Simulation summary

## monoclinic Ba<sub>2</sub>Sn<sub>3</sub>O<sub>8</sub> (space group C2/m, No. 12)
MACE-MPA-0 (machine-learned potential) results
remark: without LO-TO splitting
highest zone-center phonon: 567 cm-1

## tetragonal NpOSe (space group P4/nmm, No. 129)
SOGGA results
magnetic moment: 1.00 μB/atom

## monoclinic MgZn<sub>3</sub>SSe<sub>3</sub> (space group Cm, No. 8), (010) face, 4.0 Å thin film
r²SCAN results
surface energy: 0.38 J/m2

## orthorhombic Y<sub>3</sub>AlN (space group Cmcm, No. 63), (110) face, 10.2 Å thin film
LDA results
remark: doubtful: it includes the strain energy of another functional's geometry
surface energy: 1.35 J/m2

## monoclinic BaSr<sub>2</sub>Mn<sub>2</sub>Si<sub>4</sub>O<sub>14</sub> (space group C2, No. 5), neutral Mn monovacancy (10-fold site), relative to the pure elements, supercell of 46 atoms
r²SCAN results
formation energy: 6.46 eV

## BaPdGeSi2 (space group I4mm), In substituting for Ge, 1 in 5
PBEsol results
density of states within about 0.4 eV of the Fermi level: 0.335 states/eV per atom

## tetragonal NiZnAs (space group P4/nmm, No. 129), (001) face, 16.6 Å thin film
OFR2 results
remark: doubtful: it includes the strain energy of another functional's geometry
surface energy: 1.01 J/m2

## rhombohedral HgIn<sub>4</sub>P<sub>4</sub>S (space group R3m, No. 160)
HSE06 results
calculated smallest direct gap: 1.126 eV